Computed values

trigonal Ge2SbGaTe5 in P3m1, trigonal / r2SCAN+rVV10 / formation energy from the elements -0.10 eV/atom
AuAgZn2 in Fm-3m, neutral Zn vacancy, 32-atom cell, from the pure elements / PBEsol / defect formation energy 0.74 eV